Computed values

rev-vdW-DF2 gives the band of the C-C stretch of CH3 bonded to C (mixed with the rock of CH3 bonded to C; the 2nd highest in wavenumber of 3 such; one mode per cell) at the reacting site after the step O-H* + Mo(NtBu)2(NMe2)2 → O-Mo(NtBu)2(NMe2)* + HNMe2 on α-cristobalite SiO2(101) with 4.9 single silanols per nm² (1.6 nm² cell) (remark: the product may have lower forms) an average length of the bonds undergoing the stretching vibration of 1.539 Å.